1. monoclinic AuNO2F6 [P2/m], at 2 GPa: PBEsol+D3(BJ) calculated min. direct gap 1.518 eV
2. tetragonal ZnBe2MgSe4 [P-42m]: EV93 harmonic average of the effective mass of holes over crystal directions 0.444 m_0
3. monoclinic Al4Au4V3Nb [C2/m]: PBEsol (remark: not the ground state) atomic volume 16 Å³/atom
4. rhombohedral Sn2Si3C4Ge [R3m], at 1.5 GPa: r2SCAN+SOC atomic volume 14 Å³/atom
5. WPt2 [Immm]: HSE06 lowest zone-center optical phonon frequency (negative if imaginary) 114.1 1/cm
6. tetragonal Ti2ZrLuP2 [I4mm], +1.5% biaxial strain in the (001) plane, other dimensions held: MACE-MPA-0 (machine-learned potential) (remark: without LO-TO splitting) maximum zone-center phonon frequency (no LO-TO splitting) 311 1/cm
7. CsCaP [P4/nmm], +0.5% biaxial strain in the (001) plane: PBEsol (remark: without LO-TO splitting) maximum zone-center phonon frequency (no LO-TO splitting) 242 1/cm
8. triclinic Ba2AsP7 [P1]: PET-OMAD-S (machine-learned potential) lowest zone-center optical phonon frequency (negative if imaginary) 51.10 1/cm